Computed values

formula, space group, system, theory, remark, result, experiment
Al₂Ca₃P₄, "C2/c, monoclinic", Al self-interstitial, r2SCAN with HSE06 band edges, -, acceptor level (0/-1) above Ev 1.80 eV; acceptor level (0/-1) below Ec 0.13 eV, -
α-quartz silica, "P3₂21, trigonal", Sn incorporated on the Si sublattice complexed with S incorporated on the O sublattice, PBE0, S_O–Sn_Si(+3) may not be converged, transition level (+3/+1) above Ev 1.46 eV, -
BiAl₂Sb, "I-42d, tetragonal", Sb-on-Al antisite defect, HSE06, -, double donor level (+2/+1) above Ev 0.46 eV; double donor level (+2/+1) below Ec 0.80 eV; donor level (+1/0) above Ev 0.78 eV; donor level (+1/0) below Ec 0.48 eV, -
diamond cubic Si, Fd-3m, Au on Si's site, HSE06, -, donor level (+1/0) above Ev 0.19 eV; donor level (+1/0) below Ec 0.96 eV; acceptor level (0/-1) above Ev 0.68 eV; acceptor level (0/-1) below Ec 0.46 eV, "Si (Fd-3m): defect level above the valence band = 0.35 eV (for Au, deep donor), defect level below the conduction band = 0.79 eV (for Au, donor, substitutional), defect level above the valence band = 0.615 eV (for Au, acceptor, approximate, DLTS), defect level below the conduction band = 0.53 eV (single crystal, for Au, acceptor, -/0, DLTS)"
Ga₂MgGeN₄, "I-42m, tetragonal", N vacancy, HSE06, -, acceptor level (0/-1) above Ev 3.22 eV; acceptor level (0/-1) below Ec 0.20 eV, -
m-hafnia, -, Ti incorporated on the Hf sublattice complexed with In incorporated on the Hf sublattice, HSE06, -, acceptor level (0/-1) above Ev 0.60 eV; acceptor level (0/-1) below Ec 5.09 eV; double acceptor level (-1/-2) above Ev 4.05 eV; double acceptor level (-1/-2) below Ec 1.63 eV; triple acceptor level (-2/-3) above Ev 5.49 eV; triple acceptor level (-2/-3) below Ec 0.20 eV, -
HfRu₂Si, "Fm-3m, cubic", As incorporated on the Si sublattice, DD-RSH-CAM, -, donor level (+1/0) above Ev 0.64 eV; donor level (+1/0) below Ec 0.00 eV, -
anatase TiO2, I41/amd, vacancy of O next to a vacancy of Ti, HSE06, the host may rearrange around v_O–v_Ti(+1), transition level (+1/-2) above Ev 1.70 eV; transition level (+1/-2) below Ec 1.95 eV, -